Computed values

| formula | symmetry | system | functional | remark | E_vac − EF [eV] |
|---|---|---|---|---|---|
| Fe5Pt4Pd | P4/mmm | (110) surface, 7.6 Å film | DFT-r2SCAN | - | 4.81 |
| rhombohedral Ni-Al compound NiAl6(11-20) surface | R-3, No. 148 | 11.0 Å film | DFT-r2SCAN | - | 4.06 |
| tetragonal V-Ir compound VIr8(110) surface | I4/mmm, No. 139 | 11.4 Å film | DFT-r2SCAN | - | 5.32 |
| hexagonal Ca-La-Ga compound Ca2LaGa6(10-10) surface | P6/mmm, No. 191 | 19.1 Å film | WC | - | 3.81 |
| hexagonal Zr-Pt-Ni-Zn compound Zr3PtNi2Zn3(10-10) surface | P-62m, No. 189 | 6.0 Å film | HISS | - | 3.56 |
| monoclinic Ni-Cu-Al compound NiCu4Al2(010) surface | Cm, No. 8 | 7.1 Å film | DFT (LDA) | - | 4.79 |
| Fe4GaAl5 | P4/mmm | (110) surface, 6.2 Å film | DFT-HSE06 | doubtful | 4.33 |
| tetragonal Ba-Ag-Zn compound BaAg2Zn2(100) surface | I4/mmm, No. 139 | 4.7 Å film | r²SCAN+SOC | - | 3.16 |
| tetragonal Ba-Mn-Bi compound BaMn2Bi2(100) surface | I4/mmm, No. 139 | 4.5 Å film | HSE12 | not the ground state; doubtful | 3.61 |
| hexagonal Ti4GaC2Se(11-20) surface | P-6m2, No. 187 | 6.3 Å film | DFT-r2SCAN | - | 3.58 |
| tetragonal Mg-Pt-Al compound MgPt2Al(110) surface | P4/mmm, No. 123 | 6.1 Å film | DFT-HSE06 | - | 4.39 |
| cubic YPo(001) surface | Fm-3m, No. 225 | 9.4 Å film | DFT (LDA) | doubtful | 3.27 |
| tetragonal indium bismuth telluride InBi3Te4(100) surface | I4/mmm, No. 139 | 9.6 Å film | HSE03 | - | 4.23 |
| LiTaO2 | P63/mmc | (11-20) surface, 4.3 Å film | DFT (LDA) | - | 2.99 |
| V2CS2 | P-3m1 | sheet, 1 layer | DFT (LDA) | - | 5.75 |
| SrIrNiSb2 | P4/nmm | (100) surface, 13.6 Å film | DFT-HSE06 | - | 4.07 |